a-InGaZnO (In:Ga:Zn = 2:3:1), In atom (bonded to 6 O; 3.97 Å from the defect) at interstitial H (charge +1; as a hydroxyl; nearest metals Ga at 2.4 Å, Zn at 2.8 Å, In at 2.8 Å, In at 3.4 Å and In at 3.5 Å) / HSE06 on r2SCAN geometries (remark: such values missed their lab check, which had only other elements; a learned potential made the glass) / quadrupole coupling C_Q of ¹¹⁵In -235 MHz
InGaZnO4 (P2/m), vacancy of Zn next to a vacancy of Zn, Ga and Zn ordered in rows, charge -1, spin 1/2, about C1 symmetry, nucleus: In with 6 O at 2.07 to 2.30 Å, 3.9 Å from the atom with the most spin / DD-PBE0 on HSE06 geometries / quadrupole coupling eQVzz/h of ¹¹⁵In -249 MHz / net spin on the atom (in its Voronoi cell) 0.000 electrons
dissociation of aqueous [Ce(SO₄)₂(H₂O)₅] into [Ce(SO₄)₂(OH)(H₂O)₃]⁻, H⁺ and H₂O, ligand, in any protonation state: sulfate / ωB97M-V/SMD//B3LYP-D4 with no outer waters and a literature proton hydration energy (remark: this method missed its lab check; the method's mean absolute error on like measurements is 4.1 log units) / pKa at 25 °C -2.8 / standard Gibbs energy of reaction at 25 °C -16.2 kJ/mol
diamond cubic silicon, Al in an interstitial position (Alᵢ), energetically preferred configuration in each charge state / HSE06 / isotropic principal value of the elastic dipole (positive if it expands the crystal) (charge +2, Fermi level at the valence band top) 7.6 eV